Sr2ZrRuO6 (I4/m) (-4.5% (001) biaxial strain, out-of-plane dimension fixed) was studied in DFT-r2SCAN (remark: doubtful), where its energy relative to the unstrained cell equals 73.05 meV/atom.
Within DFT-PBEsol, rock salt LiH (+2% (001) biaxial strain) is found to have a density of 0.808 g/cm³, a mean distance to the nearest neighbour of 1.981 Å, a shortest distance from Li to its first shell of neighbours of 1.981 Å, a longest distance from Li to its first shell of neighbours of 2.030 Å and a strain normal to the (001) plane of -0.472 %. In experiments on unstrained LiH (Fm-3m), the density is 0.78 g/cm³ (288 to 293 K).
Within PET-OMat-S (machine-learned potential), Ta4Nb3C7 (R3m) is found to have an energy of formation of -0.59 eV/atom.
Within PET-OMAD-S (machine-learned potential), ordered In0.5Al0.5N (P3m1) (-2% (0001) biaxial strain) is found to have a volume of 12.6 Å³/atom.